crystal  symmetry  system  method  remark  result
Ti6AlGa2N3  C2/m, monoclinic  -  PBEsol  without LO-TO splitting  highest-frequency Γ mode without LO–TO splitting 630 cm-1
AlPGeS  P3m1, trigonal  on the lattice of AlPSiS  r2SCAN+D3(BJ)  -  bulk modulus B 44 GPa
ZrCr2Pd9  P4/mmm, tetragonal  -  PBEsol  -  V/N 14.7 Å3/atom
PtCu  Pmmn, orthorhombic  -  PET-OMat-S (machine-learned potential)  -  V/N 14.0 Å3/atom